Sr7Ge2Te3 (space group C2/m) | r2SCAN+rVV10 | D_calc 4.16 g/cm³ | decomposition energy (negative if stable) 119 meV per atom | atomisation energy per atom 3.67 eV atom⁻¹
Zr2O2SeS (space group P4/nmm) | r2SCAN+rVV10 | bulk modulus B0 79 GPa
MnIrSe (space group F-43m) | r2SCAN | ΔHf -0.1 eV atom⁻¹
MgIn10SnTe12Se6 (space group P1) | r2SCAN+rVV10 | cell volume per atom 34 Å^3/atom
CsB3C2N2 (space group P-6) | r2SCAN | magnetic moment per atom 0.0 Bohr magnetons per atom
ThHfO4 (space group C2/c), (010) face | r2SCAN (remark: about 0.9 eV less on a face of like energy) | ionization energy (IE) calculated with a semilocal XC functional 7.60 eV | electron affinity χ from a semilocal functional 2.42 eV
AuGaO2 (space group P6_3/mmc) | r2SCAN | cell volume per atom 12 Å^3/atom
CaLu2O4 (space group Pnma) | an estimate of Ce³⁺'s light (r2SCAN+U ΔSCF and a learned potential's force constants, scaled to measurement) | estimated Eem (Ce³⁺, 5d→4f) 2.47 eV